DFT results

The reaction Mo(cht)(CO)3 → Mo(cht)(CO)2* + CO (Mo(cht)(CO)3 = tricarbonyl(cycloheptatriene)molybdenum) on methylated amorphous SiO2 (a model of SiOCH), with 2.8 Si-CH3 and 1.4 OH per nm² (1.45 nm² cell) was studied in r2SCAN+rVV10 (remark: one patch of a glass that a learned potential made; the slab may have a lower form), where its length of the new Mo-O bond in the product equals 2.30 Å.